Calculated properties

We ran r2SCAN on LaSbSiO6 (space group P312) (temperature: 300, grain: 20) and found that its lattice thermal conductivity along the most conductive direction at 300 K (BTE, r2SCAN) is 10.18 W m-1 K-1, its isotopically pure average lattice thermal conductivity at 300 K (r2SCAN, BTE) is 9.48 W m-1 K-1, its relative weight of four-phonon processes in the scattering of heat-conducting phonons at 300 K (r2SCAN Boltzmann transport) is 4.0 %, its cutoff MFP giving half of the total lattice thermal conductivity at 300 K by the BTE with the r2SCAN meta-GGA is 32.5 nm, its lattice contribution to the thermal conductivity along a at 300 K (Boltzmann transport, r2SCAN functional) is 10.18 W m-1 K-1 and its b-axis κl at T = 300 K obtained by solving the BTE with the r²SCAN functional is 10.18 W m-1 K-1. We ran r2SCAN on Ba2RuO5 (space group No. 107) and found that its lattice thermal conductivity along the most conductive direction at 300 K (BTE, r2SCAN) is 2.17 W m-1 K-1.